First-principles data

TiSi2(C54)(001), rearranged from the bare surface, at 5.1 adsorbed O per nm², A = 1.57 nm² per surface cell by RPBE//r²SCAN+rVV10 (remark: a rebuilt layer, which a real surface needn't reach) -> work function 4.45 eV, change in work function from the unmodified surface 0.15 eV